First-principles data

According to a model fitted to full electron-phonon transport (PBEsol, on bands fitted to HSE06's, with spin-orbit coupling), AgYS$_2$ [P3m1] (carriers: holes) has an optimal orientation-averaged p-type S²σ from a model fitted to full e-ph matrix elements of 9.2 μW/(cm K²).

According to r²SCAN, the (10-11) surface of TiNb3O6 [R-3] has a surface energy per unit area of 0.9 J/m².